First-principles data

PBE run on hexagonal Mn₃Sn [P6₃/mmc], (0001)-oriented surface, 6.5-Å-thick slab finished: surface energy = 1.62 J/m2
PBE run on WC-type NbN [P6̄m2], (112̄0)-oriented surface, 4.4-Å-thick slab finished: surface energy = 2.89 J/m2